With DFT-r2SCAN, we obtain for Zn₃Hg₂CdTe₆ (Pmm2, no. 25) a CBM effective mass of 0.06 m0. Calculations on AgIBr6 (Fm-3m) with DFT (LDA) yield an E_form of -0.33 eV/atom.